Computed values

[rev-vdW-DF2] rhombohedral Ni1 Pt1 S2 (space group R3m), 2D slab, 1 layer: cleavage energy = 0.58 J/m2